Calculated properties

formula, system, method, remark, quadrupole coupling C_Q of ⁶⁷Zn [MHz]
amorphous InGaZnO4 of low density (5.53 g/cm³), "Zn atom (bonded to 4 O; 3.98 Å from the defect) at an O vacancy holding two H (charge 0; as two H on metals; the missing O was bonded to 2 In and 1 Zn; nearest metals In at 2.0 Å, Zn at 2.1 Å, In at 2.1 Å, Zn at 3.6 Å and Zn at 3.6 Å)", LAK on r2SCAN geometries, such values missed their lab check; a learned potential made the glass, 24.6